Calculated properties

the Bethe-Salpeter equation (on r2SCAN's bands) predicts that KH [Fm-3m] has a BSE binding energy of the lowest singlet exciton of 1.068 eV, a splitting between the lowest singlet and the lowest bright exciton of 0.000 meV, a total oscillator strength density of the lowest-lying bright exciton of 12.15 per nm³ and a singlet–triplet energy gap ΔEST of 440.6 meV. the Bethe-Salpeter equation (on r2SCAN's bands) gives orthorhombic CsZnInCl4 [Pnma, #62] a BSE binding energy of the lowest singlet exciton of 0.886 eV, a splitting between the lowest singlet and the lowest bright exciton of 252 meV, an energy spacing from the lowest singlet exciton (S1) to the first nondark one of 252 meV, a total oscillator strength density of the lowest-lying bright exciton of 2.46 per nm³, an oscillator strength f of the lowest-energy bright exciton, maximized over light polarization of 7.4 per nm³ and a singlet–triplet energy gap ΔEST of 1126.5 meV. the Bethe-Salpeter equation (on r2SCAN's bands) gives Cs2KHgH4F [I4/mcm] a BSE binding energy of the lowest singlet exciton of 0.652 eV, a splitting between the lowest singlet and the lowest bright exciton of 0.000 meV, a total oscillator strength density of the lowest-lying bright exciton of 1.03 per nm³, an oscillator strength f of the lowest-energy bright exciton, maximized over light polarization of 3.1 per nm³ and a singlet–triplet energy gap ΔEST of 618.5 meV. the Bethe-Salpeter equation (on r2SCAN's bands) predicts that Ba2OS [R-3m] has a BSE binding energy of the lowest singlet exciton of 0.315 eV, a splitting between the lowest singlet and the lowest bright exciton of 4 meV, a total oscillator strength density of the lowest-lying bright exciton of 0.71 per nm³ and a singlet–triplet energy gap ΔEST of 35.6 meV. the Bethe-Salpeter equation (on r2SCAN's bands) gives orthorhombic Cs2ZnCl4 [Pnma, #62] a BSE binding energy of the lowest singlet exciton of 1.049 eV, a splitting between the lowest singlet and the lowest bright exciton of 0.000 meV, an energy spacing from the lowest singlet exciton (S1) to the first nondark one of 0.000 meV, a total oscillator strength density of the lowest-lying bright exciton of 1.65 per nm³, an oscillator strength f of the lowest-energy bright exciton, maximized over light polarization of 5.0 per nm³ and a singlet–triplet energy gap ΔEST of 385.5 meV. the Bethe-Salpeter equation (on r2SCAN's bands) predicts that LiCuNb2O6 [R3] has a BSE binding energy of the lowest singlet exciton of 0.324 eV, a splitting between the lowest singlet and the lowest bright exciton of 0.000 meV, an energy spacing from the lowest singlet exciton (S1) to the first nondark one of 0.000 meV, a total oscillator strength density of the lowest-lying bright exciton of 0.21 per nm³, an oscillator strength f of the lowest-energy bright exciton, maximized over light polarization of 0.3 per nm³ and a singlet–triplet energy gap ΔEST of 12.3 meV. the Bethe-Salpeter equation (on r2SCAN's bands) predicts that monoclinic GeBrF [P21/c, #14] (gap: HSE06) has a BSE binding energy of the lowest singlet exciton of 0.428 eV, a splitting between the lowest singlet and the lowest bright exciton of 0.000 meV, a total oscillator strength density of the lowest-lying bright exciton of 3.31 per nm³, an oscillator strength f of the lowest-energy bright exciton, maximized over light polarization of 9.9 per nm³ and a singlet–triplet energy gap ΔEST of 706.1 meV. the Bethe-Salpeter equation (on r2SCAN's bands) predicts that cubic CsPbF3 [Pm-3m, #221] has a BSE binding energy of the lowest singlet exciton of 0.419 eV, a splitting between the lowest singlet and the lowest bright exciton of 0.000 meV, a total oscillator strength density of the lowest-lying bright exciton of 2.44 per nm³, an oscillator strength f of the lowest-energy bright exciton, maximized over light polarization of 2.4 per nm³ and a singlet–triplet energy gap ΔEST of 174.9 meV. the Bethe-Salpeter equation (on r2SCAN's bands) gives cubic Na2TiTeO6 [Fm-3m, #225] a BSE binding energy of the lowest singlet exciton of 0.263 eV and a singlet–triplet energy gap ΔEST of 27.8 meV. the Bethe-Salpeter equation (on r2SCAN's bands) gives Cs3BiBr6 [P42/m] (gap: HSE06) a BSE binding energy of the lowest singlet exciton of 1.107 eV, a splitting between the lowest singlet and the lowest bright exciton of 0.000 meV, a total oscillator strength density of the lowest-lying bright exciton of 0.53 per nm³, an oscillator strength f of the lowest-energy bright exciton, maximized over light polarization of 1.6 per nm³ and a singlet–triplet energy gap ΔEST of 640.8 meV. the Bethe-Salpeter equation (on r2SCAN's bands) gives monoclinic Bi2TaNbO8 [C2, #5] a BSE binding energy of the lowest singlet exciton of 0.331 eV, a splitting between the lowest singlet and the lowest bright exciton of 0.000 meV, a total oscillator strength density of the lowest-lying bright exciton of 2.14 per nm³ and an oscillator strength f of the lowest-energy bright exciton, maximized over light polarization of 6.4 per nm³. the Bethe-Salpeter equation (on r2SCAN's bands) predicts that cubic KAcS2 [Fd-3m, #227] has a BSE binding energy of the lowest singlet exciton of 0.400 eV, a splitting between the lowest singlet and the lowest bright exciton of 149 meV, an energy spacing from the lowest singlet exciton (S1) to the first nondark one of 121 meV and a singlet–triplet energy gap ΔEST of 80.2 meV. the Bethe-Salpeter equation (on r2SCAN's bands) predicts that orthorhombic Ba2GaSbS5 [Pnma, #62] (gap: HSE06) has a BSE binding energy of the lowest singlet exciton of 0.282 eV, a splitting between the lowest singlet and the lowest bright exciton of 14 meV, an energy spacing from the lowest singlet exciton (S1) to the first nondark one of 14 meV, a total oscillator strength density of the lowest-lying bright exciton of 1.01 per nm³, an oscillator strength f of the lowest-energy bright exciton, maximized over light polarization of 3.0 per nm³ and a singlet–triplet energy gap ΔEST of 249.8 meV. the Bethe-Salpeter equation (on r2SCAN's bands) gives orthorhombic BrCl [Cmcm, #63] a BSE binding energy of the lowest singlet exciton of 1.302 eV, a splitting between the lowest singlet and the lowest bright exciton of 991 meV, a total oscillator strength density of the lowest-lying bright exciton of 16.80 per nm³, an oscillator strength f of the lowest-energy bright exciton, maximized over light polarization of 50.4 per nm³ and a singlet–triplet energy gap ΔEST of 574.9 meV. the Bethe-Salpeter equation (on r2SCAN's bands) gives monoclinic Sr2(PF6)2ClF [C2, #5] (gap: G0W0) a BSE binding energy of the lowest singlet exciton of 1.407 eV, a splitting between the lowest singlet and the lowest bright exciton of 70 meV, an energy spacing from the lowest singlet exciton (S1) to the first nondark one of 0.000 meV, a total oscillator strength density of the lowest-lying bright exciton of 0.35 per nm³, an oscillator strength f of the lowest-energy bright exciton, maximized over light polarization of 1.0 per nm³ and a singlet–triplet energy gap ΔEST of 122.6 meV. the Bethe-Salpeter equation (on r2SCAN's bands) predicts that hexagonal YTiO2N [P63/mmc, #194] has a BSE binding energy of the lowest singlet exciton of 0.216 eV and a singlet–triplet energy gap ΔEST of 9.2 meV. the Bethe-Salpeter equation (on r2SCAN's bands) predicts that rhombohedral Na4BaO3 [R-3m, #166] has a BSE binding energy of the lowest singlet exciton of 0.773 eV, a splitting between the lowest singlet and the lowest bright exciton of 0.000 meV, an energy spacing from the lowest singlet exciton (S1) to the first nondark one of 0.000 meV, a total oscillator strength density of the lowest-lying bright exciton of 1.59 per nm³, an oscillator strength f of the lowest-energy bright exciton, maximized over light polarization of 2.4 per nm³ and a singlet–triplet energy gap ΔEST of 155.7 meV. the Bethe-Salpeter equation (on r2SCAN's bands) gives Sr2NbO3N [Cc] a BSE binding energy of the lowest singlet exciton of 0.568 eV, a splitting between the lowest singlet and the lowest bright exciton of 0.000 meV, an energy spacing from the lowest singlet exciton (S1) to the first nondark one of 0.000 meV, a total oscillator strength density of the lowest-lying bright exciton of 0.11 per nm³, an oscillator strength f of the lowest-energy bright exciton, maximized over light polarization of 0.3 per nm³ and a singlet–triplet energy gap ΔEST of 111.5 meV. the Bethe-Salpeter equation (on r2SCAN's bands) predicts that rhombohedral Ca2O(OH)2 [R-3m, #166] has a BSE binding energy of the lowest singlet exciton of 0.624 eV, a splitting between the lowest singlet and the lowest bright exciton of 0.000 meV, an energy spacing from the lowest singlet exciton (S1) to the first nondark one of 0.000 meV, a total oscillator strength density of the lowest-lying bright exciton of 5.10 per nm³, an oscillator strength f of the lowest-energy bright exciton, maximized over light polarization of 7.6 per nm³ and a singlet–triplet energy gap ΔEST of 117.5 meV. the Bethe-Salpeter equation (on r2SCAN's bands) predicts that orthorhombic Li2Ge2O5 [Ccc2, #37] has a BSE binding energy of the lowest singlet exciton of 1.039 eV, a splitting between the lowest singlet and the lowest bright exciton of 0.000 meV, an energy spacing from the lowest singlet exciton (S1) to the first nondark one of 0.000 meV, a total oscillator strength density of the lowest-lying bright exciton of 0.25 per nm³, an oscillator strength f of the lowest-energy bright exciton, maximized over light polarization of 0.7 per nm³ and a singlet–triplet energy gap ΔEST of 290.4 meV. the Bethe-Salpeter equation (on r2SCAN's bands) predicts that SbOCl [P21/m] has a BSE binding energy of the lowest singlet exciton of 0.335 eV, a splitting between the lowest singlet and the lowest bright exciton of 0.000 meV and an energy spacing from the lowest singlet exciton (S1) to the first nondark one of 0.000 meV. the Bethe-Salpeter equation (on r2SCAN's bands) predicts that KMgRhF6 [F-43m] has a BSE binding energy of the lowest singlet exciton of 4.408 eV, an energy spacing from the lowest singlet exciton (S1) to the first nondark one of 3628 meV and a singlet–triplet energy gap ΔEST of 605.9 meV. the Bethe-Salpeter equation (on r2SCAN's bands) gives triclinic Ag2ScInF12 [P-1, #2] a BSE binding energy of the lowest singlet exciton of 1.602 eV, a splitting between the lowest singlet and the lowest bright exciton of 600 meV, a total oscillator strength density of the lowest-lying bright exciton of 0.96 per nm³, an oscillator strength f of the lowest-energy bright exciton, maximized over light polarization of 2.9 per nm³ and a singlet–triplet energy gap ΔEST of 506.9 meV. the Bethe-Salpeter equation (on r2SCAN's bands) gives triclinic Sc(NH2)3 [P-1, #2] a BSE binding energy of the lowest singlet exciton of 1.451 eV, a splitting between the lowest singlet and the lowest bright exciton of 0.000 meV, an energy spacing from the lowest singlet exciton (S1) to the first nondark one of 0.000 meV, a total oscillator strength density of the lowest-lying bright exciton of 1.85 per nm³, an oscillator strength f of the lowest-energy bright exciton, maximized over light polarization of 5.6 per nm³ and a singlet–triplet energy gap ΔEST of 89.6 meV.